First-principles data

SnS2, sheet | PBE+D3 | hole mass (harmonic mean over directions): 0.432 m_e